We ran r²SCAN on HSE06 geometries on Nb on Hf's site next to interstitial F in monoclinic HfO2 (P21/c) (charge -1, spin 1/2, about C1 symmetry, nucleus: O with 3 Hf at 2.16 to 2.28 Å and 1 Nb at 2.18 Å, 2.18 Å from the atom with the most spin) and found that its quadrupole coupling eQVzz/h of ¹⁷O is -0.89 MHz and its net spin on the atom (in its Voronoi cell) is 0.037 electrons.
When the complex formed by substitutional Hf on the Al site and substitutional Si on the Al site in theta-Al2O3 (charge +1, spin 1/2, on the Al site with 4 O at a mean 1.77 Å and the Al site with 6 O at a mean 1.93 Å, about Cs symmetry, nucleus: O with 3 Al at 1.78 to 1.84 Å, 3.14 Å from the atom with the most spin) is calculated with r²SCAN on HSE06 geometries (remark: this charge is never the stable one), the quadrupole coupling eQVzz/h of ¹⁷O is 3.32 MHz and the net spin on the atom (in its Voronoi cell) is 0.085 electrons.
We ran r²SCAN on HSE06 geometries on the complex formed by substitutional Al on the Si site and substitutional Ga on the Si site in α-quartz SiO2 (charge -1, spin 1/2, about C1 symmetry, nucleus: O with 1 Al at 1.82 Å and 1 Ga at 1.90 Å, with the most spin) and found that its quadrupole coupling eQVzz/h of ¹⁷O is -14.1 MHz and its net spin on the atom (in its Voronoi cell) is 0.861 electrons.
We ran r²SCAN on HSE06 geometries on substitutional Cr on the Ti site in rutile (TiO2) (charge -1, spin 3/2, about D2h symmetry, nucleus: O with 2 Ti at 1.91 Å and 1 Cr at 1.99 Å, 1.99 Å from the atom with the most spin, mean of 2 alike) and found that its quadrupole coupling eQVzz/h of ¹⁷O is -2.10 MHz and its net spin on the atom (in its Voronoi cell) is 0.012 electrons.
When the complex formed by an O monovacancy and the H interstitial in zircon-type ZrSiO4 (charge 0, spin 1/2, about Cs symmetry, nucleus: O with 1 Si at 1.63 Å and 2 Zr at 2.09 to 2.27 Å, 5.83 Å from the atom with the most spin) is calculated with r²SCAN on HSE06 geometries (remark: this charge is never the stable one), the quadrupole coupling eQVzz/h of ¹⁷O is -2.76 MHz and the net spin on the atom (in its Voronoi cell) is 0.009 electrons.
We ran DD-PBE0 on HSE06 geometries on Ga on Zr's site next to Ta on Zr's site in monoclinic ZrO2 (P21/c) (charge +1, spin 1/2, about C1 symmetry, nucleus: O with 3 Zr at 2.04 to 2.19 Å, 2.74 Å from the atom with the most spin) (remark: a lower, rearranged state exists; the sign means little, as η is near 1) and found that its quadrupole coupling eQVzz/h of ¹⁷O is 1.25 MHz.
We ran r²SCAN on HSE06 geometries on substitutional Be on the Ga site in β-Ga2O3 (charge +1, spin 1, on the Ga site with 4 O at a mean 1.84 Å, about C1 symmetry, nucleus: O with 1 Be at 1.73 Å and 2 Ga at 1.93 to 2.13 Å, 2.67 Å from the atom with the most spin) (remark: a lower, rearranged state exists) and found that its quadrupole coupling eQVzz/h of ¹⁷O is -8.10 MHz and its net spin on the atom (in its Voronoi cell) is 0.659 electrons.
When the complex formed by substitutional La on the Hf site and substitutional P on the Si site in zircon-type HfSiO4 (charge +1, spin 1/2, about C2v symmetry, nucleus: O with 1 Si at 1.61 Å and 2 Hf at 2.09 to 2.34 Å, 4.18 Å from the atom with the most spin, mean of 2 alike) is calculated with r²SCAN on HSE06 geometries (remark: not a gapped ground state in this method), the quadrupole coupling eQVzz/h of ¹⁷O is 2.85 MHz and the net spin on the atom (in its Voronoi cell) is 0.060 electrons.
We ran r²SCAN on HSE06 geometries on the complex formed by substitutional Ga on the Mg site and substitutional Na on the Mg site in B1 MgO (charge -1, spin 1/2, about C2v symmetry, nucleus: O with 5 Mg at 2.03 to 2.10 Å and 1 Ga at 2.29 Å, 2.29 Å from the atom with the most spin, mean of 2 alike) (remark: this charge is never the stable one) and found that its quadrupole coupling eQVzz/h of ¹⁷O is -0.64 MHz and its net spin on the atom (in its Voronoi cell) is 0.077 electrons.
We ran r²SCAN on HSE06 geometries on the complex formed by substitutional N on the O site and substitutional Zr on the La site in hexagonal La2O3 (P-3m1) (charge +3, spin 1/2, on the O site with 4 La at a mean 2.39 Å, about C1 symmetry, nucleus: O with 1 N at 1.36 Å and 5 La at 2.61 to 2.94 Å, 1.36 Å from the atom with the most spin) and found that its quadrupole coupling eQVzz/h of ¹⁷O is -10.3 MHz and its net spin on the atom (in its Voronoi cell) is 0.223 electrons.
We ran r²SCAN on HSE06 geometries on substitutional Ir on the Ti site in tetragonal SrTiO3 (I4/mcm) (charge +1, spin 1, about C1 symmetry, nucleus: O with 1 Ti at 1.94 Å, 1 Ir at 1.98 Å and 2 Sr at 2.72 to 2.74 Å, 1.98 Å from the atom with the most spin) (remark: some of the distortion may be the host's own) and found that its quadrupole coupling eQVzz/h of ¹⁷O is -5.21 MHz and its net spin on the atom (in its Voronoi cell) is 0.048 electrons.
We ran r²SCAN on HSE06 geometries on the complex formed by substitutional F on the O site and substitutional Ga on the Sn site in rutile SnO2 (charge +1, spin 1/2, about Cs symmetry, nucleus: O with 1 Ga at 2.18 Å and 2 Sn at 2.20 to 2.21 Å, with the most spin) and found that its quadrupole coupling eQVzz/h of ¹⁷O is -9.72 MHz and its net spin on the atom (in its Voronoi cell) is 0.742 electrons.